1. amorphous MgAl2O4, reaction Mg-O + HF → Mg-F + H-O of one molecule with one Mg-O bond, at one 2.01 Å bond picked for a low transition state, with the attacked Mg bonded to 5 O, and the leaving O to 2 Al and 1 Mg at angles of 98° and 151° to the bond, with the molecule beside it, before it reacts: r²SCAN+rVV10 (remark: a learned potential made the glass; other bonds change too) Bader effective charge of the Mg being attacked 1.69 e, partial charge (Bader) on the leaving O -1.62 e, Bader charge of the molecule-derived F -0.82 e, transferred-H Bader charge 0.72 e
2. amorphous phase of CaMgSi2O6, reaction Mg-O + HF → Mg-F + H-O of one molecule with one Mg-O bond, at one 1.92 Å bond picked as typical, with the attacked Mg bonded to 4 O, and the leaving O to 1 Si, 1 Mg and 1 Ca at angles of 128° and 133° to the bond, in the product: r²SCAN+rVV10 (remark: a learned potential made the glass; other bonds change too; the molecule falls apart with no barrier; the attacked bond doesn't fully break) Bader effective charge of the Mg being attacked 1.70 e, partial charge (Bader) on the leaving O -1.53 e, Bader charge of the molecule-derived F -0.88 e, transferred-H Bader charge 0.68 e